1. BaFe2P2 [I4/mmm, no. 139]: r²SCAN calculated E_g 0.00 eV
2. ScHfAl [P63/mmc, no. 194]: PBE calculated E_g 0.00 eV
3. Sr3BiI3 [Pm-3m, no. 221]: PBE calculated E_g 1.29 eV
4. K4BeAs2 [R-3m, no. 166]: HSE06 calculated E_g 1.55 eV